Calculated properties

Calculations on SiS₂ [#194] with HSE06+D3(BJ) (remark: doubtful: it includes the strain energy of another functional's geometry) yield an energy relative to the P6322 structure of 196.9 meV/atom.